Calculated properties

When Ti_i^0 in barium tin titanium oxide Ba2SnTiO6 [#38] (calculated in a cell of 30 atoms) is calculated with GGA-PBE, the maximum displacement of a host atom from its unrelaxed position is 1.939 Å. We ran r²SCAN on Cu_i^0 in ReO3-type tungstic oxide (calculated in a cell of 32 atoms) and found that its maximum displacement of a host atom from its unrelaxed position is 0.034 Å. We ran PBE+D3(BJ) on Se_i^0 in ordered InSe0.5S0.5 [#160] (calculated in a cell of 28 atoms) and found that its maximum displacement of a host atom from its unrelaxed position is 1.273 Å. When Ga_i^0 in indium gallium aluminum nitride InGa2Al3N6 [#6] (calculated in a cell of 24 atoms) is calculated with r²SCAN, the maximum displacement of a host atom from its unrelaxed position is 1.372 Å. We ran GGA-PBE on F_i^0 in ordered Al0.5Ga0.5F3 [#148] (calculated in a cell of 32 atoms) and found that its maximum displacement of a host atom from its unrelaxed position is 0.197 Å. When B_i^0 in rocksalt zirconium mononitride (calculated in a cell of 32 atoms) is calculated with GGA-PBEsol, the maximum displacement of a host atom from its unrelaxed position is 1.484 Å. We ran GGA-PBE on B_i^0 in tantalum niobium carbide TaNbC [#156] (calculated in a cell of 27 atoms) and found that its maximum displacement of a host atom from its unrelaxed position is 0.092 Å. When V_O^0 (3-fold site) in ordered Sn0.5Si0.5O2 [#65] (calculated in a cell of 24 atoms) is calculated with GGA-PBE, the maximum displacement of a host atom from its unrelaxed position is 0.236 Å. We ran PBE+D3(BJ) on Cu_i^0 in trigonal tellurium (calculated in a cell of 27 atoms) and found that its maximum displacement of a host atom from its unrelaxed position is 0.287 Å. When B_i^0 in awaruite (Ni3Fe) (calculated in a cell of 32 atoms) is calculated with GGA-PBE, the maximum displacement of a host atom from its unrelaxed position is 0.132 Å. When Eu_i^0 in europium ruthenium phosphide EuRu4P12 [#204] (calculated in a cell of 34 atoms) is calculated with LDA, the maximum displacement of a host atom from its unrelaxed position is 0.992 Å. When Li_i^0 in ordered W0.5Mo0.5Se1.5Te0.5 [#156] (calculated in a cell of 24 atoms) is calculated with rev-vdW-DF2, the maximum displacement of a host atom from its unrelaxed position is 0.105 Å. When Al_i^0 in ordered Ga0.5Al0.5As [#156] (36-atom simulation cell, -0.8% equibiaxial strain parallel to (0001)) is calculated with GGA-PBEsol, the maximum displacement of a host atom from its unrelaxed position is 2.521 Å. When Ti_i^0 in titanium tin sulfide TiSn3S8 [#166] (calculated in a cell of 24 atoms) is calculated with r²SCAN, the maximum displacement of a host atom from its unrelaxed position is 0.266 Å. When a neutral Li interstitial in Y2InN3 [I4/mmm] (30-atom cell) is calculated with GGA-PBEsol, the maximum displacement of a host atom from its unrelaxed position is 0.341 Å. When N_i^0 in yttrium scandium indium nitride YSc2In3N6 [#156] (calculated in a cell of 36 atoms) is calculated with GGA-PBEsol, the maximum displacement of a host atom from its unrelaxed position is 0.601 Å. When Li_i^0 in ordered Sn0.5Ge1.5SiN4 [#44] (calculated in a cell of 28 atoms) is calculated with r²SCAN, the maximum displacement of a host atom from its unrelaxed position is 0.270 Å. When Ge_i^0 in SnGe10Si [#6] (calculated in a cell of 24 atoms) is calculated with LDA, the maximum displacement of a host atom from its unrelaxed position is 1.669 Å. When a neutral N interstitial in ScInN2 [Pm] (24-atom cell) is calculated with r²SCAN, the maximum displacement of a host atom from its unrelaxed position is 0.588 Å. When Sn_i^0 in ordered ZrSnS3.5Se0.5 [#8] (calculated in a cell of 24 atoms) is calculated with r²SCAN, the maximum displacement of a host atom from its unrelaxed position is 0.310 Å. We ran GGA-PBE on a neutral O vacancy (next to 1 Ga) in InGaZnO4 [R3m] (under +0.8% of biaxial strain in the (0001) plane (on the ordered crystal's own axes), 28-atom cell) and found that its maximum displacement of a host atom from its unrelaxed position is 0.136 Å. We ran GGA-PBE on V_N^0 (site 4 of 4) in ordered Mg0.5Zn0.5SiN2 [#7] (calculated in a cell of 32 atoms) and found that its maximum displacement of a host atom from its unrelaxed position is 0.130 Å. We ran GGA-PBEsol on a neutral O interstitial in wurtzite ZnS [P63mc] (36-atom cell) and found that its maximum displacement of a host atom from its unrelaxed position is 0.454 Å. When Cu_i^0 in monoclinic hafnium dioxide (calculated in a cell of 24 atoms) is calculated with GGA-PBEsol, the maximum displacement of a host atom from its unrelaxed position is 0.314 Å.